DFT results

- ordered Ga0.6Al0.4Bi (I-4m2, No. 119): PBEsol energy of formation 0.08 eV/atom
- BaLaCu2Bi2 (P-3m1, No. 164): r2SCAN energy of formation -0.68 eV/atom
- Ga5AlP2As4 (R3, No. 146): SCAN+rVV10 energy of formation -0.41 eV/atom
- MgY2In (Fm-3m, No. 225): PBEsol energy of formation -0.38 eV/atom